Computed values

With r2SCAN meta-GGA, we obtain for the (1 0 0) surface of intermetallic Re3Ru [Imm2, orthorhombic] (8.2 Å film) a surface formation energy of 3.45 J/m².